* V2Pt3Zn in P4/mmm, #123: DFT-PBEsol computed band gap 0.0 eV
* ordered Hg0.75Zn0.25S in P-43m, #215, P-43m site ordering: DFT-HSE06 computed band gap 1.0 eV